Computed values

Ag3Ge [Pm-3m]; BLYP; DOS within ~0.2 eV of EF 0.325 states/eV per atom; mean magnitude of the group velocity on the Fermi surface 10.20 10⁵ m/s
VReS2Te2 [P-6m2], (0001) biaxial strain, ε = -0.75%; rev-vdW-DF2; DOS within ~0.2 eV of EF 0.684 states/eV per atom; energy relative to the unstrained structure 1.048 meV atom⁻¹; half-trace of the in-plane stress tensor (compression negative) -1.321 GPa
Pt3NiGeSi3 [Pm], pressure: 16 GPa; DFT (r2SCAN); DOS within ~0.2 eV of EF 0.234 states/eV per atom
Ta2SiGe [Pmm2], +0.5% uniaxial strain along [010]; WC; DOS within ~0.2 eV of EF 0.360 states/eV per atom; mean magnitude of the group velocity on the Fermi surface 6.969 10⁵ m/s
ReSeTe [P-6m2]; DFT (LDA); DOS within ~0.2 eV of EF 0.971 states/eV per atom; maximum local spin moment 0.000 μB
C54 titanium disilicide; DFT (PBE); DOS within ~0.2 eV of EF 0.356 states/eV per atom
VSnS4 [P-3m1], +1% uniaxial strain parallel to [1-100]; optB88-vdW; DOS within ~0.2 eV of EF 0.343 states/eV per atom; spin polarisation of the electronic states near the Fermi level 88.87 %; maximum local spin moment 1.217 μB
PtNi7 [C2/m]; DFT (LDA); DOS within ~0.2 eV of EF 1.681 states/eV per atom; spin polarisation of the electronic states near the Fermi level -71.32 %; maximum local spin moment 0.673 μB
NbPtTe4 [P2/m]; PBE+D3(BJ); DOS within ~0.2 eV of EF 0.655 states/eV per atom
MnCoNiPb [F-43m]; DFT (PBE); DOS within ~0.2 eV of EF 0.824 states/eV per atom; mean magnitude of the group velocity on the Fermi surface 3.178 10⁵ m/s; spin polarisation of the electronic states near the Fermi level -42.32 %; maximum local spin moment 3.462 μB
delta-tungsten mononitride [P-6m2], (11-20) biaxial strain, ε = -0.5%; SCAN; DOS within ~0.2 eV of EF 0.471 states/eV per atom; mean magnitude of the group velocity on the Fermi surface 7.555 10⁵ m/s; energy relative to the unstrained structure 1.428 meV atom⁻¹; half-trace of the in-plane stress tensor (compression negative) -4.155 GPa
MoCr3 [Cmmm], +3% uniaxial strain parallel to [010]; DFT (PBE); DOS within ~0.2 eV of EF 0.777 states/eV per atom; mean magnitude of the group velocity on the Fermi surface 4.640 10⁵ m/s
Fe2Co3Pt3 [P-4m2], on the lattice of Fe2Co3Ni3; DFT (PBE); DOS within ~0.2 eV of EF 1.068 states/eV per atom; spin polarisation of the electronic states near the Fermi level 4.37 %; maximum local spin moment 2.618 μB
TaGe [I-4m2], at the lattice parameters of GaGe; DFT (PBEsol); DOS within ~0.2 eV of EF 0.644 states/eV per atom
Co2Cu3 [R-3m], (0001) biaxial strain, ε = -0.5%; DFT (PBE); DOS within ~0.2 eV of EF 0.852 states/eV per atom; spin polarisation of the electronic states near the Fermi level -60.36 %; maximum local spin moment 1.660 μB; energy relative to the unstrained structure 0.678 meV atom⁻¹; half-trace of the in-plane stress tensor (compression negative) -1.935 GPa
Ca2CeWS6 [P4/mmm]; DFT (PBEsol) (remark: doubtful); DOS within ~0.2 eV of EF 0.494 states/eV per atom; maximum local spin moment 0.510 μB